Computed values

r²SCAN gives orthorhombic Ni3CeSi2 [Cmmm] a net spin moment of 0.00 μB/atom.

r²SCAN gives orthorhombic FeOBr [Pmmn] a ρ of 4.54 g/cm^3, an energy relative to competing phases of 12 meV per atom and a cohesive energy (E_coh) of 4.18 eV/atom.

HSEsol predicts that tetragonal CdNa2Te2 [P-4m2] has a ΔHf of -0.80 eV/atom.

r2SCAN+U predicts that orthorhombic NiAgF3 [Imm2] has a max. atomic moment of 1.75 Bohr magnetons, a net magnetization of 0.00 T and an E(lowest non-FM order) − E(FM) of -13 meV per magnetic atom.

PBE gives tetragonal Re2CrO6 [P4_2/mnm] a ΔHf of -1.61 eV/atom.

r²SCAN predicts that RaLaCuSe3 [Cmcm] has an atomic volume of 29.1 Å3/atom.

r2SCAN+rVV10 predicts that orthorhombic ZnAgKTe2 [Cmme] has a ρ of 5.39 g/cm^3, an energy relative to competing phases of 14 meV per atom and a cohesive energy (E_coh) of 2.80 eV/atom.

PBE predicts that orthorhombic OsDyB2 [Pnma] has a K0 of 209 GPa.

r2SCAN+rVV10 predicts that monoclinic MnLiF4 [C2/m] has a ΔHf of -3.00 eV/atom.

r2SCAN+rVV10 gives PbCl2·2H2O [P1] (no spin) a ΔHf of -1.18 eV/atom.

r2SCAN+D4 predicts that monoclinic C2H5OCl [P2_1] has an atomic volume of 11.2 Å3/atom.

r²SCAN predicts that cubic Y3LuH6 [F-43m] has a ΔHf of -0.66 eV/atom.